Compound  Symmetry  System  Method  Remark  Result
amorphous Si₃₆O₇₅H₆ cell representing SiO₂ with one OH per six silicon atoms  -  reaction Si-O + HF → Si-F + H-O of one molecule with one Si-O bond, mean over 3 typical bonds  r2SCAN on r2SCAN+rVV10 geometries  the same calculation in r2SCAN+rVV10 missed its lab check on reaction energies; the glass is a bond-switching model; at some sites the attacked bond doesn't fully break  ΔEr with respect to the isolated gas molecule and the empty glass host (exothermic if < 0) 0.13 eV
gaseous Ni(O2CH)⁺  -  triplet, cation of: (formato)nickel  r2SCAN-D4//ωB97X-D3(BJ)  the singlet is spin-contaminated, so the true gap may differ much  electronic energy of the singlet state with respect to the triplet state 0.31 eV
single Nb-for-Si substitution 4.4 Å under the mixed Co–Si termination of CoSi(100)  -  -  rev-vdW-DF2  this method missed its lab check on pure metals; the clean slab may be magnetic  substitution energy E_sub (Nb on the Si site, elemental solid reference states) 1.36 eV
diffusion of the Ni vacancy along the Σ3 (112)[1-10] symmetric tilt grain boundary in CsCl-type NiAl  -  -  RPBE  not checked against measurements; may depend on the cell's width  energy change on moving the defect from bulk NiAl to the boundary (negative if energetically favourable) -0.01 eV
the aqueous equilibrium [CrF(H2O)5]²⁺ ⇌ [CrF(OH)(H2O)4]⁺ + H⁺  -  -  r2SCAN-D4/SMD//B3LYP-D4 with 12 explicit outer waters  the same calculation in ωB97M-V/SMD missed its lab check; the method's mean absolute error on like measurements is 2.6 log units  acid dissociation exponent at 25 °C 1.1
gaseous Ge(OMe)4  -  name: tetramethoxygermane  ωB97M-V//ωB97X-D3(BJ)  -  O 2p character of the added electron's orbital in the geometry-optimised anion 34 %; Ge 4p character of the added electron's orbital in the geometry-optimised anion 26 %; Ge 4s character of the added electron's orbital in the geometry-optimised anion 25 %; C 2p character of the added electron's orbital in the geometry-optimised anion 5 %; √⟨r²⟩ of the excess-electron orbital at the anion's equilibrium structure 1.9 angstrom
the reaction CH3C(CH2)OH* → CH3C(CH)OH* + H* on Mo(110)  -  -  r2SCAN+rVV10//rev-vdW-DF2  the same calculation in rev-vdW-DF2 missed its lab check  activation energy (Ea) relative to the adsorbed reactant state 0.45 eV; saddle-point energy with respect to the gaseous reactant -1.66 eV
amorphous SiO2 with 4.1 OH per nm²  -  reaction O-H* + Ru(EtCp)2 → O-Ru(EtCp)* + EtCpH (Ru(EtCp)2 = bis(ethylcyclopentadienyl)ruthenium) at a full inhibitor layer of (3-aminopropyl)triethoxysilane (bound by APTES + H* → SiC7H18NO2* + C2H6O; 1.4 per nm²), 1.45 nm² cell, gas at 10 Pa  transition-state theory on rev-vdW-DF2//r2SCAN+rVV10  not checked against measurements; an unconfirmed saddle; one patch of a glass that a learned potential made; the separated products may be too high; the slab has a lower form; with estimated vibrations  log10 of the site-normalized net reaction rate in s⁻¹ at 150 °C, with competing channels neglected -26.7; log10 of the site-normalized net reaction rate in s⁻¹ at 250 °C, with competing channels neglected -22.2; log10 of the site-normalized net reaction rate in s⁻¹ at 350 °C, with competing channels neglected -19.1
*CCN → *C2 + *N over Rh(211)  -  -  rev-vdW-DF2  not checked against measurements  reaction energy with each species adsorbed separately -0.60 eV
clean TiN(100) surface  -  reaction [C4H12NSi]* + Mo(NMe2)4 → NMe2* + [C4H12NSi]Mo(NMe2)3* (Mo(NMe2)4 = tetrakis(dimethylamido)molybdenum) at a full inhibitor layer of bis(dimethylamino)dimethylsilane (bound by SiMe2(NMe2)2 → SiC4H12N* + C2H6N*; 1.1 per nm²), 1.78 nm² cell, gas at 10 Pa  transition-state theory on r2SCAN+rVV10  not checked against measurements; a higher saddle may lie on the way; from a constrained structure, not a true saddle; its electronic state is in doubt; with estimated vibrations  log10 of the site-normalized net reaction rate in s⁻¹ at 150 °C, with competing channels neglected -46.9; log10 of the site-normalized net reaction rate in s⁻¹ at 250 °C, with competing channels neglected -39.3; log10 of the site-normalized net reaction rate in s⁻¹ at 350 °C, with competing channels neglected -34.0
clean (111) facet of Cu  -  reaction Hf(NMe2)4 → C8H23HfN4* + H* (by C-H scission; Hf(NMe2)4 = tetrakis(dimethylamido)hafnium) at a full inhibitor layer of 1-octanethiol (bound by OctSH → C8H17S* + ½ H2; 6.1 per nm²), less one molecule per cell,, 1.48 nm² cell  rev-vdW-DF2//r2SCAN+rVV10  not checked against measurements; from a constrained structure, not a true saddle  ETS relative to the separated reactants 4.51 eV; reaction barrier from the adsorbed state 5.04 eV
CHOH dissociation into CH and OH on the Si-terminated (011) surface of IrSi (lattice axes b < a < c)  -  -  optB88-vdW//rev-vdW-DF2  the same calculation in rev-vdW-DF2 missed its lab check  activation energy (Ea) relative to the adsorbed reactant state 0.05 eV
OH-terminated a-WO₃ (4.1 OH/nm²) as a model for tungsten native oxide  -  reaction [C4H12NSi]H* + MoCl5 → [C4H12NSi]MoCl4* + HCl at a full inhibitor layer of bis(dimethylamino)dimethylsilane (bound by SiMe2(NMe2)2 + 2 H* → SiC4H13N* + C2H7N; 2.0 per nm²), 1.46 nm² cell, gas at 10 Pa  transition-state theory on r2SCAN+rVV10  not checked against measurements; one patch of a glass that a learned potential made; other bonds change too; the reference layer relaxed to a lower form; with estimated vibrations  Ea(from adsorbed state, 400 °C) in the Arrhenius rate law 0.17 eV; base-10 logarithm of the Arrhenius A factor for reaction from the adsorbed precursor state in s⁻¹ at 400 °C 12.7; log10[k(400 °C)/s⁻¹] for the adsorbed precursor state reacting 11.4; log10 of the reaction probability per surface collision at 400 °C -1.2
CaSi₂  R-3m, #166  stoichiometric crystal  r2SCAN + transition-state theory with r2SCAN vibrations  this method missed its lab check on diffusion in compounds; a lower path may exist  activation energy for net-transport (non-tracer) diffusion of Si in the basal plane at 300 °C 1.35 eV; log10 of the mass-transport (not tracer) diffusion coefficient of Si in cm²/s at 100 °C in the basal plane -19.8; log10 of the mass-transport (not tracer) diffusion coefficient of Si in cm²/s at 300 °C in the basal plane -13.4; log10 of the mass-transport (not tracer) diffusion coefficient of Si in cm²/s at 400 °C in the basal plane -11.7; basal-plane Arrhenius prefactor of the net-transport diffusivity of Si, not tracer 0.03 cm²/s; activation volume of the non-tracer, net-transport diffusivity of Si within the ab plane 0.34 atomic volumes
a regular O atom near the interface of amorphous SiO2 on amorphous InGaZnO4 (model 2)  -  3.0 Å into the amorphous SiO2 from interface 2, total charge +1, reaction: O-H → H on another O, sought towards the channel's middle  DFT-r2SCAN  one path at one site in one model; not checked against measurements  forward activation energy 0.17 eV; reverse reaction barrier 0.11 eV; reaction energy 0.06 eV
substitutional Cl at the O site in a-InGaZnO with In:Ga:Zn = 5:1:6  -  at an O site originally bonded to In at 2.14 Å, In at 2.20 Å, In at 2.21 Å, Fermi level at the conduction band minimum, against ½Cl2 and ½O2  DFT-HSE06  a learned potential made the glass; not checked against measurements; one site in one model  formation energy in charge state +1 0.92 eV
free-standing (100) slab of polar orthorhombic (Pca21) HfO₂ with 7 cation layers  -  polar axis c, bare  r2SCAN on r2SCAN+rVV10 geometries  not checked against measurements  surface formation energy (mean of both faces) 1.70 J m-2; E − E(bulk monoclinic P21/c) 445.6 meV per cation; energy of the parent bulk crystal relative to the bulk monoclinic (P21/c) phase 61.7 meV per cation; absolute vacuum-level difference between the two surfaces 0.01 eV
reaction SiO* → O* + Si* on Si-terminated hexagonal MoSi2(10-11)  -  -  RPBE//rev-vdW-DF2  -  activation energy (Ea) relative to the adsorbed reactant state 0.42 eV; saddle-point energy with respect to the gaseous reactant -1.58 eV
a free-standing (111) film of 2 cation layers cut from non-polar orthorhombic (Pbcn) ZrO2  -  indexed on a 5.0 × 5.6 × 5.2 Å cell, bare  HSE06 on r2SCAN+rVV10 geometries  not checked against measurements; the Pbcn crystal isn't quite a minimum; it may have no barrier to the lower form; only metastable; the k-mesh can miss a band edge  ionisation potential averaged over the two faces 7.81 eV; mean of the top- and bottom-surface EAs 2.31 eV; calculated electronic band gap (counting any surface states) 5.49 eV
gas-phase reaction Ru(EtCp)2 + Si(OH)(NH2)3 → Ru(OSi(NH2)3)(EtCp) + EtCpH  -  second reactant: a molecular model of a silanol on nitride; surface modeled: silicon nitride; EtCpH: 1-ethylcyclopentadiene  transition-state theory with Eckart tunneling on ωB97M-V//ωB97X-D3(BJ)  not checked against measurements; another of the model's groups binds in the highest saddle, which may lie too low; part of the path wasn't followed, so the barrier may be higher  log10(k∞/cm³ molecule⁻¹ s⁻¹) at 100 °C -40.1; log10(k∞/cm³ molecule⁻¹ s⁻¹) at 200 °C -35.1; log10(k∞/cm³ molecule⁻¹ s⁻¹) at 300 °C -31.8; log10(k∞/cm³ molecule⁻¹ s⁻¹) at 400 °C -29.5
bare Ir(111)  -  surface Ir atom (bonded to H and 9 Ir, and to B of the adsorbate; 0.1 Å above the adsorbate-free surface's top heavy atom; one of 3 alike) beside intact adsorbed BH3, coverage 0.98 per nm²  RPBE ΔSCF on r2SCAN+rVV10 geometries  its lab check passed, but had no case like this; at best metastable, as a reacted form is lower  Ir 4f7/2 binding energy (referenced to the Fermi level, calibrated to one measured line) 60.66 eV; XPS chemical shift of Ir 4f7/2 from the substrate component -0.15 eV
*O₃ → *O₂ + *O over Ru(10-15)  -  -  rev-vdW-DF2  this method missed its lab check; it probably has a faster way to split; no saddle, as the path falls straight to the products; further bonds break past the saddle  ΔE_max of the proposed path vs. adsorbed reactant 0.19 eV; apparent activation energy along the proposed path, relative to the reactant in the gas phase -3.82 eV
isolated neutral O–Ta diatomic system  -  lowest electronic state found, classical scattering by the repulsive part of the potential, by centre-of-mass energy  scalar-relativistic PBE0  not checked against measurements  diffusion cross section at 100 eV 2.70 Å²; diffusion cross section at 300 eV 1.71 Å²; diffusion cross section at 1000 eV 0.908 Å²; diffusion cross section at 3000 eV 0.442 Å²
heavily selenium-doped ZnO (P63mc, 2.78% of the oxygen replaced, 1.2×10²¹ dopant atoms/cm³)  -  periodic array of neutral dopants, at the undoped r2SCAN lattice, no spin-orbit coupling  DFT-r2SCAN  not checked against measurements; the valence band edge is ill-defined  doping-induced shift of the lowest VBM-derived level -0.132 eV; Bloch spectral weight of the lowest level of the split VBM 44 %; shift of the second-lowest VBM sublevel (doped − undoped) 0.236 eV; VBM spectral weight (second split component from the bottom) 48 %